First-principles data

Calculations on NaTlRuF6 (sodium thallium ruthenium fluoride) [F-43m] with r2SCAN yield an atomic volume of 15.6 Å³/atom.
With r2SCAN+rVV10, we obtain for Ga3 N2 P1 [R32] an effective mass of electrons of 0.24 m₀.
With SCAN, we obtain for Ba2SrCaTe4 (barium strontium calcium telluride) [P2/m] (remark: doubtful) an effective mass of electrons of 0.37 m₀.
With PET-MAD-S 1.6 (machine-learned potential), we obtain for As1 Co4 O4 P3 [Cm] an atomic volume of 10.9 Å³/atom.